Simulation summary

- tetragonal AuYO [P4/nmm], (1 0 0) surface, 5.7 Å thick layer: HISS+SOC VBM depth below vacuum 3.7 eV
- GaIn₂TeSe₂, V(Ga)⁰ center (next to 1 In and 3 Te) in a sheet, simulation box of 36 atoms: HSEsol (remark: doubtful) VBM depth below vacuum 5.8 eV
- trigonal ZnCd₂Se₃ [P3m1], (112̄0) surface, 4.2 Å thick layer: r2SCAN+rVV10 VBM depth below vacuum 6.0 eV
- NaAlP2Se6, neutral Al vacancy in a sheet, 40-atom cell: HSE06 VBM depth below vacuum 6.2 eV
- Hg4ZnS5 [I-4m2], (100) surface, 6.1 Å film: HSE12 VBM depth below vacuum 6.2 eV
- monoclinic ZnCd₂Te₃ [C2], (1 0 0) surface, 20.2 Å thick layer: r2SCAN+D4 VBM depth below vacuum 5.5 eV
- rhombohedral Zr₂HfS₆ [R3̄], 2D slab, 2 layers thick: LDA VBM depth below vacuum 6.6 eV
- monoclinic PbY₂Te₄ [C2/m], (0 0 1) surface, 13.6 Å thick layer: HSE06 VBM depth below vacuum 5.8 eV
- In3P2As [Pmn21], (100) surface, 10.5 Å film: r2SCAN VBM depth below vacuum 5.3 eV
- La3PAs2 [Immm], (010) surface, 12.1 Å film: HSE06 (remark: doubtful: this k-mesh is coarse for a metal) VBM depth below vacuum 3.9 eV
- monoclinic PdCsBr₃ [C2/c], (1 1 0) surface, 6.3 Å thick layer: N12 VBM depth below vacuum 4.8 eV
- InNiF6 [R-3], (10-10) surface, 4.4 Å film: PBEsol VBM depth below vacuum 8.9 eV
- Pt₂MnSe₆, 2D slab: r2SCAN+rVV10 VBM depth below vacuum 5.7 eV
- tetragonal AgNaC₂ [P4/mmm], (1 1 0) surface, 15.8 Å thick layer: PBEsol+D3(BJ) VBM depth below vacuum 5.4 eV
- orthorhombic Ca₂SrTe₃ [Immm], (0 1 0) surface, 9.6 Å thick layer: SCAN+rVV10 VBM depth below vacuum 4.8 eV
- cadmium germanium nitride (CdGeN₂), (010) slab, ~14 Å thick, indexed on the ordered crystal's axes, outermost Cd replaced by Mg: r2SCAN VBM depth below vacuum 5.7 eV
- cubic RuSeTe [P2₁3], (0 0 1) surface, 6.2 Å thick layer: r2SCAN VBM depth below vacuum 5.0 eV
- trigonal GaIn₂PSb₂ [P3m1], (112̄0) surface, 8.7 Å thick layer: HSE06 VBM depth below vacuum 5.1 eV
- Ca2AgAuAs2, (11-20) film, about 9 Å thick, with Cu for the outermost Ag: r2SCAN VBM depth below vacuum 4.3 eV
- Sr2ZnO2I2, sheet: HSEsol VBM depth below vacuum 6.2 eV
- rhombohedral ZnK₄Sb₂ [R3̄m], (101̄0) surface, 8.6 Å thick layer: LDA VBM depth below vacuum 2.5 eV
- trigonal ordered In₀.₂₅Al₀.₇₅P₀.₅Sb₀.₅ [P3m1], (112̄0) surface, 10.4 Å thick layer: LDA VBM depth below vacuum 5.2 eV
- triclinic GaAuBrI₃ [P1], 2D slab, 2 layers thick: TASK (remark: doubtful) VBM depth below vacuum 6.6 eV
- tetragonal ZnBeGe₂As₄ [I4̄], (1 0 0) surface, 13.8 Å thick layer: LDA VBM depth below vacuum 5.3 eV